Compound & Method & Valence offset (film less substrate) [eV] & Conduction offset (film less substrate) [eV] \\
\hline
Amm2 BaTiO3 (010) covered by F-43m NbFeSb (110) & r2SCAN+rVV10 with HSE06 band edges & 3.12 & 0.862 \\